Calculated properties

Si2GeSn in R3m, -3% biaxial strain in the (10-10) plane by DFT (PBE) → volume 23.8 Å³ per atom